DFT results

| formula | space group | system | method | surface energy σ [J/m²] |
|---|---|---|---|---|
| (102) CuCd2InS4 surface | I-42m | - | r2SCAN | 0.51 |
| (100) La3SbO surface | Pm-3m | - | r2SCAN+rVV10 | 0.86 |
| (010) Ba2P2Se6 surface | P2_1/c | - | r2SCAN | 0.31 |
| (11-1) AgV2O6 surface | P-1 | - | r2SCAN | 0.53 |
| (11-20) Tb2RhAl3 surface | P6_3/mmc | - | r2SCAN | 1.48 |
| La2TiO5 | Pnma | (210) surface | r2SCAN | 0.66 |
| (001) NbBr4 surface | C2/m | - | r2SCAN+rVV10 | 0.12 |
| (10-11) Hf2GaN surface | P6_3/mmc | - | r2SCAN | 1.79 |